- trimethylsilylated amorphous SiO₂ (2.1 OSi(CH3)3 nm⁻², 2.1 OH nm⁻²), etch step (*O)3Si(OH) + HF(g) + NH3(g) → (*O)3SiF + H2O(g) + NH3(g) (HF replacing OH, with NH3 as the proton's relay), Si site with initial Si-O bond lengths of 1.60, 1.61, 1.62 and 1.65 Å, cleavage of the 1.62 Å bond, 1.45 nm² surface cell: HSE06-D3(BJ)//r2SCAN+rVV10 (remark: one patch of a glass that a learned potential made; one site of one small amorphous model) theoretical gap of the thin slab with its surface states (before the step) 6.50 eV, highest occupied level of the slab (before the step, relative to vacuum) -7.68 eV, lowest unoccupied level of the slab (before the step, relative to vacuum) -1.18 eV, theoretical gap of the thin slab with its surface states (after the step, with any gaseous product gone) 6.45 eV, highest occupied level of the slab (after the step, with any gaseous product gone, relative to vacuum) -7.50 eV, lowest unoccupied level of the slab (after the step, with any gaseous product gone, relative to vacuum) -1.04 eV